1. Ag6ZnAl2 (space group C2/c): r²SCAN electronic density of states at the Fermi level N(E_F) 0.22 per eV per atom
2. CrRhCl6 (space group C2, #5): HSE06 calculated min. direct gap 3.36 eV
3. Zr3Ti3SiAs2 (space group P-62m): r²SCAN bulk modulus B_0 146 GPa
4. Ti2NiGa3 (space group Pmm2, #25): r²SCAN Ti 3d projected DOS at the Fermi level (states/eV per Ti atom) 0.73, Ni 3d projected DOS at the Fermi level (states/eV per Ni atom) 0.57, Ga 4s projected DOS at the Fermi level (states/eV per Ga atom) 0.012, Ga 4p projected DOS at the Fermi level (states/eV per Ga atom) 0.10
5. Ti4WCo3 (space group P4/mmm): r²SCAN volume 14 Å³/atom
6. K3NaFeCl6 (space group C2/m): r2SCAN+U+rVV10 V_zz(Na) -0.48 ×10²¹ V/m², electric field gradient asymmetry η at the sodium nucleus 0.34, Na quadrupolar coupling magnitude 1.20 MHz, highest zero-field quadrupole resonance frequency of the Na nuclei 0.610 MHz, V_zz(Fe) 20.4 ×10²¹ V/m², electric field gradient asymmetry η at the iron nucleus 0.08
7. FrLiCu2Cl4 (space group I222): r2SCAN+rVV10 mean Bader effective charge Q_B of Fr 0.88 e, mean Bader effective charge Q_B of Li 0.90 e, mean Bader effective charge Q_B of Cu 0.53 e, mean Bader effective charge Q_B of Cl -0.71 e
8. La3Cu3In (space group Cmcm): r²SCAN intensity reflection coefficient at 450 nm 51 %, intensity reflection coefficient at 550 nm 62 %, intensity reflection coefficient at 633 nm 63 %, intensity reflection coefficient at 650 nm 64 %